DFT results

crystal  case  functional  remark  result
adsorbed CH₃ on the mixed Co/Si-terminated (100) surface of CoSi with a CH₃ precoverage of 6.8 per nm²  1.17 nm² cell  RPBE//rev-vdW-DF2  the same calculation in rev-vdW-DF2 missed its lab check on clean surfaces; the layer rearranges into a higher form than its reference, and a lower one may exist  adsorption energy, with more negative values meaning stronger binding -0.83 eV; coverage-induced change in adsorption energy from the clean surface (positive if weaker) 0.95 eV
Zr(NEtMe)4 adsorbed on Si(111), with one Cl on each top Si atom  coverage 0.65 per nm², intact  HSE06-D3//r²SCAN+rVV10  not checked against measurements; the gap nearly closes, so it's sensitive to the cell and method  Ead (negative values indicate attraction to the surface) -0.77 eV
GeCl₄ on clean monoclinic ZrO₂(1̄11)  coverage 0.75 per nm², intact  r²SCAN+rVV10  not checked against measurements; at best metastable, as a reacted form is lower in r2SCAN+rVV10  Ead (negative values indicate attraction to the surface) -1.77 eV
CoCp2 adsorbed on bare Mo(110)  coverage 0.89 per nm², intact  rev-vdW-DF2  the same calculation in r2SCAN+rVV10 missed its lab check; partly dissociated, with a bond stretched by over 18%  Ead (negative values indicate attraction to the surface) -4.32 eV
SiHCl3 adsorbed on Si-terminated NiSi2(111) precovered with 8.7 Cl per nm²  1.15 nm² cell  rev-vdW-DF2  this method missed its lab check on clean surfaces; the surface itself rearranges  adsorption energy, with more negative values meaning stronger binding -0.33 eV; coverage-induced change in adsorption energy from the clean surface (positive if weaker) 0.07 eV
CH₂CNH on Al/Cu-terminated η2-CuAl(001) (axis setting b < c < a)  -  r²SCAN+rVV10//rev-vdW-DF2  the same calculation in rev-vdW-DF2 missed its lab check  adsorption energy, with more negative values meaning stronger binding -2.91 eV; formation energy (gas-phase references: CH₄, NH₃, H₂) 1.87 eV
N2 adsorbed on Ru(0001) precovered with 1.3 cod per nm²  1.59 nm² cell, cod: 1,5-cyclooctadiene  rev-vdW-DF2  this method missed its lab check on clean surfaces  adsorption energy, with more negative values meaning stronger binding -0.77 eV
N₂H₄ adsorbed at the bare (101̄0) facet of GaN  coverage 1.01 per nm², intact  HSE06-D3//r²SCAN+rVV10  not checked against measurements  Ead (negative values indicate attraction to the surface) -2.07 eV
IrCl(CO)₃(ads) on O-precovered Ir(111) with an O areal density of 7.8 × 10^14 cm⁻²  1.03 nm² cell  r²SCAN+rVV10//rev-vdW-DF2  the same calculation in rev-vdW-DF2 missed its lab check on clean surfaces  adsorption energy, with more negative values meaning stronger binding -2.52 eV
SiH(NMe2)3 adsorbed on a free monolayer of WSe2  coverage 0.66 per nm², intact  r²SCAN+rVV10  not checked against measurements  Ead (negative values indicate attraction to the surface) -0.60 eV
CHF₃/Ge(100)-(2×1) with OH and H on opposite ends of each dimer and every OH on the same side of the row  coverage 0.78 per nm², intact  rev-vdW-DF2//r²SCAN+rVV10  not checked against measurements  Ead (negative values indicate attraction to the surface) -0.32 eV
SiHI₃ adsorbed on tetragonal MoSi₂(110) with mixed Mo/Si termination  -  optB88-vdW//rev-vdW-DF2  the same calculation in rev-vdW-DF2 missed its lab check; some starts fell apart, so it may be short-lived  adsorption energy, with more negative values meaning stronger binding -3.07 eV; formation energy (gas-phase references: HI, SiH₄, H₂) -5.14 eV
Al(CH3CH(CH2)CH3)3 adsorbed on Al-terminated RuAl(100) precovered with 11.2 F per nm²  1.61 nm² cell  RPBE//rev-vdW-DF2  the same calculation in rev-vdW-DF2 missed its lab check on clean surfaces; the surface itself rearranges; an adsorbed state may be short-lived; only a state on top of the layer, and a chemisorbed one may have been missed; the search may have missed a lower arrangement of the layer  adsorption energy, with more negative values meaning stronger binding 0.44 eV
acetylacetone (enol) adsorbed on β-Si3N4(0001) with 6.0 Si-H and 6.0 NH per nm²  coverage 0.67 per nm², intact  RPBE-D3//r²SCAN+rVV10  not checked against measurements  Ead (negative values indicate attraction to the surface) -0.57 eV
GaMe3 adsorbed on fluorinated anatase TiO2(001), with 4.7 terminal F per nm²  coverage 0.78 per nm², intact  RPBE-D3//r²SCAN+rVV10  not checked against measurements; the real surface's reconstruction is left out  Ead (negative values indicate attraction to the surface) -0.52 eV
trisilylamine adsorbed on α-cristobalite SiO2(101) with 4.9 F per nm²  coverage 0.61 per nm², intact  rev-vdW-DF2//r²SCAN+rVV10  not checked against measurements  Ead (negative values indicate attraction to the surface) -0.36 eV